Simulation summary

orthorhombic TlSbI4 (Cmmm, no. 65)
functional: GW (G0W0@PBE)
computed smallest direct gap: 1.305 eV

trigonal ordered Ge0.75Si0.25 (P-3m1, no. 164), -0.8% uniaxial strain along [0001]
functional: RPBE
energy relative to the unstrained cell: 0.683 meV/atom
uniaxial stress, positive in tension: -1.149 GPa

rhombohedral SnZrO3 (R3m, no. 160)
functional: PBE+D3(BJ)-ATM
remark: without LO-TO splitting
highest zone-center phonon: 572 cm-1

tetragonal Ga2AlSb3 (I-4m2, no. 119), +1.5% shear strain between [110] and [001]
functional: GLLB-SC
computed band gap: 0.44 eV

orthorhombic LiHS (Ama2, no. 40), +6.75% shear strain between [001] and [010]
functional: r2SCAN
energy relative to the unstrained cell: 5.345 meV/atom
shear stress: 1.618 GPa

orthorhombic ordered Mg0.25Cd0.75S0.5Se0.5 (Amm2, no. 38), -1.2% biaxial strain in the (010) plane
functional: r2SCAN
computed band gap: 1.69 eV

tetragonal WCrO6 (P4mm, no. 99)
functional: PBE
formation energy: -1.78 eV/atom

monoclinic ordered Si0.5Ge0.5O2 (P21, no. 4), +3% biaxial strain in the (001) plane
functional: HSE06
computed smallest direct gap: 6.155 eV

tetragonal Fe2IrNi5 (I4/mmm, no. 139)
functional: PBE
volume: 11.7 Å³/atom

hexagonal BaCl2
functional: r2SCAN+rVV10
remark: doubtful: it includes the strain energy of another functional's geometry
formation energy: -2.97 eV/atom
measured: BaCl2 (Pnma): formation enthalpy = -858.6 kJ/mol

trigonal ordered In0.5Al0.5N (P3m1, no. 156), +1.5% biaxial strain in the (0001) plane
functional: MACE-MPA-0 (machine-learned potential)
energy relative to the unstrained cell: 5.045 meV/atom
mean in-plane stress, positive in tension: 3.920 GPa

monoclinic Sr5Co2MnO10 (Cm, no. 8)
functional: r2SCAN
magnetic moment: 0.60 μB/atom

vacancy-ordered double perovskite Rb2SnCl6 (Fm-3m), +3% uniaxial strain along [110]
functional: r2SCAN
mean electronic relative permittivity: 2.709
long-wavelength refractive index (mean over directions): 1.646
measured: unstrained Rb2SnCl6 (Fm-3m): refractive index = 1.658 (at 589 nm)

tetragonal FePtNi2 (P4mm, no. 99)
functional: rSCAN
density of states within about 0.2 eV of the Fermi level: 1.040 states/eV per atom
mean Fermi velocity: 3.245 10⁵ m/s
spin polarisation near the Fermi level: -67.58 %
largest spin moment on one atom: 3.100 μB

rhombohedral La2InFeO6 (R-3, no. 148)
functional: PBEsol
formation energy: -2.49 eV/atom

tetragonal Ti2MnFe (P4/mmm, no. 123), +2.25% biaxial strain in the (001) plane
functional: PBE+D2
magnetic moment: 0.15 μB/atom

orthorhombic DyNiSn (Pnma, no. 62)
functional: PBE
formation energy: -0.68 eV/atom

orthorhombic Ta2O5 (Pmmn, no. 59), +1.5% uniaxial strain along [001]
functional: PBEsol
longest distance from Ta to its first shell of neighbours: 2.187 Å
mean transverse strain: -0.281 %

ScGe2BiSe5 (P3m1), +2% biaxial strain in the (0001) plane
functional: rev-vdW-DF2
remark: doubtful
density of states within about 0.2 eV of the Fermi level: 0.185 states/eV per atom

GaB4P5 (Cm)
functional: PBE
formation energy: -0.29 eV/atom

Pb3GeSSe7, two-dimensional (2D) nanosheet, on the lattice of Sn3GeSSe7
functional: PW91
density of states within about 0.2 eV of the Fermi level: 0.435 states/eV per atom

cubic ordered ZnTe0.75S0.25 (P-43m, no. 215), -1.6% biaxial strain in the (001) plane
functional: HSE06@PBE
computed smallest direct gap: 1.947 eV

trigonal GaBNAs (P3m1, no. 156)
functional: r2SCAN+rVV10
density of states within about 0.2 eV of the Fermi level: 0.206 states/eV per atom
mean Fermi velocity: 10.41 10⁵ m/s

cadmium dolomite (Mg0.5Cd0.5CO3)
functional: LDA
formation energy: -1.91 eV/atom